Within rVV10, Nb5Ru in P4/mmm is found to have a density of states within about 0.2 eV of the Fermi energy of 0.839 states/eV per atom.
the Eu-Ir-Cu-Zn compound EuIrCuZn in R3m was studied in DFT (r2SCAN), where its density of states within about 0.2 eV of the Fermi energy equals 1.479 states/eV per atom, its Fermi velocity averaged over the Fermi surface equals 1.451 10⁵ m/s, its spin polarisation near the Fermi level equals 74.48 %, its isotropic shear modulus μ (Hill approximation) equals 32.15 GPa, its aggregate Young's modulus Y (VRH) equals 83.90 GPa and its elastic stiffness constant C11 equals 165.9 GPa.
Within TASK, MoPdNi2Ge2 (molybdenum palladium nickel germanide) in P4mm (-1% uniaxial strain along [001]) is found to have a density of states within about 0.2 eV of the Fermi energy of 0.758 states/eV per atom.
Within optB88-vdW, the Sc-Co-Ga compound Sc2Co3Ga in R-3m (+1% uniaxial strain along [1-100]) is found to have a density of states within about 0.2 eV of the Fermi energy of 1.147 states/eV per atom.
Within LAK, PtPdNi2Si2 (platinum palladium nickel silicide) in P4mm is found to have a density of states within about 0.2 eV of the Fermi energy of 0.164 states/eV per atom.
Fe2Si in P-3m1 (+0.75% shear strain between [0001] and [11-20]) was studied in hybrid DFT (HSE06), where its density of states within about 0.2 eV of the Fermi energy equals 0.385 states/eV per atom, its spin polarisation near the Fermi level equals -45.05 % and its maximum site-projected spin moment equals 3.094 μB.
Zr2CO in R-3m was studied in AM05, where its density of states within about 0.2 eV of the Fermi energy equals 0.293 states/eV per atom and its Fermi velocity averaged over the Fermi surface equals 6.845 10⁵ m/s.
Within DFT-LDA, the La-Ag-Ga-Al compound LaAgGa2Al in I-4m2 is found to have a density of states within about 0.2 eV of the Fermi energy of 0.242 states/eV per atom.